Calculated properties

r2SCAN+D3(BJ) run on YSeI (space group Pmmn), -3% biaxial strain parallel to (001), zero out-of-plane strain finished: lowest zone-centre optic mode frequency (negative when imaginary) = 40.48 1/cm
DFT-r2SCAN run on LuScGe2O7 (space group C2) finished: lowest zone-centre optic mode frequency (negative when imaginary) = 82.22 1/cm, orientationally averaged electronic relative permittivity εr,∞ = 3.480, directionally averaged long-wavelength refractive index = 1.865
DFT-PBEsol run on BaBeSbH (space group P3m1), on the lattice of SrBeSbH finished: lowest zone-centre optic mode frequency (negative when imaginary) = 132.5 1/cm, orientationally averaged electronic relative permittivity εr,∞ = 11.09, directionally averaged long-wavelength refractive index = 3.331, double refraction (ne − no) = -0.245
DFT-PBEsol run on TaRuPtNi (space group Pmmm) finished: lowest zone-centre optic mode frequency (negative when imaginary) = 107.0 1/cm, λep = 0.269, electronic MFP λe (T = 300 K) = 7.494 nm
r2SCAN+D3(BJ) run on YHBrI (space group P63mc) finished: lowest zone-centre optic mode frequency (negative when imaginary) = 16.56 1/cm
PET-OMat-S (machine-learned potential) run on Rb2YbCl4 (space group I4/mmm) finished: lowest zone-centre optic mode frequency (negative when imaginary) = 35.07 1/cm
DFT-PBEsol run on Ba4AuZn (space group P4/mmm) finished: lowest zone-centre optic mode frequency (negative when imaginary) = 21.49 1/cm
GFN1-xTB (tight binding) run on In4GaP4Bi (space group Imm2) finished: lowest zone-centre optic mode frequency (negative when imaginary) = 16.50 1/cm